## Ti4AlGeC2 (space group P-6m2), neutral Al-on-Ti antisite (site 1 of 2), 32-atom cell
PBEsol results
density of states within about 0.4 eV of the Fermi level: 0.383 states/eV per atom

## tetragonal Cu5Pt7 (space group P4mm), Pt-site Ni (site 4 of 7), 14.3% Ni substitution
HSE06 results
density of states within about 0.4 eV of the Fermi level: 0.459 states/eV per atom
spin polarisation near the Fermi level: -10.49 %
net spin moment of the cell: 1.599 μB
largest spin moment on one atom: 1.182 μB

## tetragonal Ga4Pt3RhCa2 (space group P-4m2), neutral C in an interstitial position, supercell size: 30 atoms
PBEsol results
density of states within about 0.4 eV of the Fermi level: 0.458 states/eV per atom

## tetragonal AgTi3 (space group P4/nmm), Ag-site Cd, on 1 of 8 sublattice sites
PBEsol results
density of states within about 0.4 eV of the Fermi level: 1.142 states/eV per atom

## MgY8S4 (space group I4/m)
r²SCAN results
density of states within about 0.4 eV of the Fermi level: 0.689 states/eV per atom

## tetragonal Al4InZn3Sr2 (space group P-4m2), neutral Zn-site vacancy (4-fold site), supercell size: 30 atoms
r2SCAN+D3(BJ) results
density of states within about 0.4 eV of the Fermi level: 0.324 states/eV per atom

## hexagonal MoHfN2 (space group P-6m2)
rSCAN results
density of states within about 0.4 eV of the Fermi level: 0.408 states/eV per atom

## Hf2Zr2S5Te3 (space group P1), neutral S vacancy (site 2 of 5), 24-atom cell
vdW-DF3-opt2 results
density of states within about 0.4 eV of the Fermi level: 0.438 states/eV per atom

## orthorhombic Ni17Nb (space group Amm2), pair in the close arrangement
PBEsol results
density of states within about 0.4 eV of the Fermi level: 1.558 states/eV per atom
spin polarisation near the Fermi level: -48.46 %
net spin moment of the cell: 14.32 μB
largest spin moment on one atom: 0.632 μB
interaction energy of the pair (negative for attraction): 0.705 eV

## Ge2Si3C5 (space group Imm2)
r²SCAN results
density of states within about 0.4 eV of the Fermi level: 0.116 states/eV per atom

## MgScPt4Si2 (space group Amm2)
HSE06 results
density of states within about 0.4 eV of the Fermi level: 0.238 states/eV per atom

## cubic Sn7NbIr4 (space group Fd-3m), widely separated impurity pair
HSE06 results
remark: doubtful
density of states within about 0.4 eV of the Fermi level: 0.306 states/eV per atom

## YC2 (space group Fmmm)
rMS-RPBEl results
density of states within about 0.4 eV of the Fermi level: 0.260 states/eV per atom

## Ag3CuIn8 (space group P422), neutral Cu-on-Ag antisite (site 1 of 3), 24-atom cell
BEEF-vdW results
density of states within about 0.4 eV of the Fermi level: 0.389 states/eV per atom

## tetragonal CoFeMn2N4 (space group I-4), Co-site Cu, on 1 of 4 sublattice sites
HSE06 results
density of states within about 0.4 eV of the Fermi level: 0.287 states/eV per atom

## orthorhombic CrInCuS4 (space group Imma)
r²SCAN results
density of states within about 0.4 eV of the Fermi level: 0.512 states/eV per atom
spin polarisation near the Fermi level: 47.65 %
largest spin moment on one atom: 2.827 μB